First-principles data

IrLiSbSc [#216]
functional: r2SCAN
calculated minimum direct energy gap: 1.26 eV